Computed values

* ZrSiSb2 (Pm, #6): r2SCAN wavelength (dip in reflectance) 480 nm, reflectance (dip in reflectance) 53 %
* CaNbO3 (Pnma, #62): r2SCAN permittivity at 633 nm (ε1) -0.64, permittivity at 633 nm (ε2) 0.64
* CaCo2Si (R-3m, #166): r2SCAN mean Bader basin volume (Ca) 15.3 Å³, mean Bader basin volume (Co) 17.4 Å³, mean Bader basin volume (Si) 21.7 Å³
* BaNiHfS3 (Cmcm): r2SCAN nearest neighbours (Ni–S) 2.26 Å, nearest neighbours (Hf–S) 2.54 Å, nearest neighbours (Ba–S) 3.07 Å
* RbLiOs2O8 (C2/m): r2SCAN sizes of spin moments (with spin-orbit coupling, Os) 0.28 μB
* DyMoO4Br (P-1, #2): r2SCAN elastic constant (C11) 81.0 GPa, elastic constant (C12) 2.0 GPa, elastic constant (C13) 32.8 GPa, elastic constant (C22) 120 GPa, elastic constant (C23) 17.1 GPa, elastic constant (C33) 117 GPa
* Ni6PtB3 (P21/m): r2SCAN interband ε2 (3 eV) 12, interband ε2 (5 eV) 9.5
* KAl(SeO4)2 (P-3, #147): r2SCAN shifted to the HSE06 gap onset of direct absorption at 1 per μm 6.49 eV, theoretical onset above band gap 0.65 eV, onset of direct absorption at 10 per μm 6.87 eV, direct absorption at 589 nm 0.00 per μm, efficiency of an ideal solar cell 0.5 μm thick by direct absorption 0.0 %
* TiMoCr4 (F-43m, #216): r2SCAN volume 13 Å³ per atom
* Ba2GeSe4 (Ama2): r2SCAN+rVV10 shifted to the HSE06 gap refractive index at long wavelengths 2.34, electronic permittivity 5.46, refractive index at 589 nm 2.49, birefringence at long wavelengths 0.071, birefringence at 589 nm 0.087, Abbe number 11
* HfSe2 (R-3m, #166): r2SCAN+rVV10 bulk over shear modulus 1.83, longitudinal sound speed 2.85 km/s, transverse sound speed 1.60 km/s, mean sound speed 1.78 km/s, Debye temperature 179 K, minimum lattice thermal conductivity 0.38 W/(m K)
* LaPtZn (P-6m2, #187): r2SCAN absorption of a small sphere in water (400 to 700 nm) 24 μm²/μm³, absorption of a small sphere in water (700 to 1350 nm) 4.7 μm²/μm³
* CaNiTi2O6 (C2/c): r2SCAN+U elastic constant (C11) 178 GPa, elastic constant (C12) 71.4 GPa, elastic constant (C13) 38.7 GPa, elastic constant (C22) 175 GPa, elastic constant (C23) 26.2 GPa, elastic constant (C33) 50.4 GPa
* FeCo6Pt (C2/m, #12): r2SCAN (remark: metallic, and in good metals electrons carry most of the heat) bulk over shear modulus 2.68, longitudinal sound speed 5.31 km/s, transverse sound speed 2.65 km/s, mean sound speed 2.97 km/s, Debye temperature 391 K, minimum lattice thermal conductivity 1.1 W/(m K)
* MnIn2Se2S2 (R3m, #160): r2SCAN+rVV10 magnetic moment 0.0 μB per atom
* CsTiPS5 (P-1, #2): r2SCAN+rVV10 formation energy -1.1 eV per atom
* Fe(BF4)3 (P63/m, #176): r2SCAN+U+rVV10 distance to the next valence band of its spin 0.00 eV
* YSc2RhAl3Si2 (Amm2): r2SCAN absorption of a small sphere in water (400 to 700 nm) 11 μm²/μm³, absorption of a small sphere in water (700 to 1350 nm) 3.9 μm²/μm³
* Ca4Ni2CuC5 (C2/m): r2SCAN states at the Fermi level 0.18 per eV per atom
* Cs2K2B10O17 (C2/c, #15): r2SCAN distance to the next valence band 0.02 eV
* Ni2CuIn (I4/mmm): r2SCAN absorption of a small sphere in water (400 to 700 nm) 22 μm²/μm³, absorption of a small sphere in water (700 to 1350 nm) 5.5 μm²/μm³
* MoFeIr2 (I4/mmm): r2SCAN interband ε2 (0.5 eV) 42, interband ε2 (0.75 eV) 33, interband ε2 (1 eV) 36, interband ε2 (1.25 eV) 38, interband ε2 (1.5 eV) 33, interband ε2 (2 eV) 36
* Cr2Co3Ir3 (Amm2): r2SCAN mean Bader charge (Cr) 0.95 e, mean Bader charge (Co) 0.11 e, mean Bader charge (Ir) -0.75 e
* La10Ga3Sb3 (P-62m): r2SCAN magnetisation 0.12 T, spin polarisation at Fermi level 33 %
* cubic double perovskite Sr2ZnMoO6: r2SCAN bulk over shear modulus 2.09, longitudinal sound speed 6.56 km/s, transverse sound speed 3.55 km/s, mean sound speed 3.96 km/s, Debye temperature 509 K, minimum lattice thermal conductivity 1.4 W/(m K)
* La8AgAu2 (C2/m, #12): r2SCAN shear modulus 15.5 GPa, Young's modulus 40.8 GPa, Poisson ratio 0.31, density 7.68 g/cm³, hydrostatic bulk modulus 35.5 GPa, universal anisotropy index 0.72
* C32H22Cd2N6O14 (P-1): r2SCAN+rVV10 electrons per atom (filled shells, N 2p) 3.0, band centre from the valence band top (filled shells, N 2p) -5.43 eV, electrons per atom (filled shells, H 1s) 0.7, band centre from the valence band top (filled shells, H 1s) -5.53 eV
* K7N12Cl (R-3, #148): r2SCAN mean Bader charge (K) 0.84 e, mean Bader charge (N) -0.42 e, mean Bader charge (Cl) -0.85 e
* Ca3Fe4V6O24 (P-1): r2SCAN+U mean Bader charge (Ca) 1.64 e, mean Bader charge (Fe) 2.01 e, mean Bader charge (V) 2.30 e, mean Bader charge (O) -1.11 e
* LiPdPaS3 (Cmcm, #63): r2SCAN+rVV10 hole mass (along a) 0.73 m_e, hole mass (along c) 3.2 m_e, hole mass (along b) 25 m_e
* C23H16O (P-1, #2): r2SCAN+rVV10 shifted to the HSE06 gap refractive index at 589 nm (at 28° from b) 1.76, refractive index at 589 nm (at 25° from c) 2.03, refractive index at 589 nm (at 41° from a) 2.13
* BaGe3 (I4/mmm, #139): r2SCAN electrons per atom (filled shells, Ba 5p) 5.9, band centre from the Fermi level (filled shells, Ba 5p) -13.81 eV, electrons per atom (filled shells, Ge 4s) 1.6, band centre from the Fermi level (filled shells, Ge 4s) -7.90 eV, electrons per atom (filled shells, Ge 4p) 2.9, band centre from the Fermi level (filled shells, Ge 4p) -2.91 eV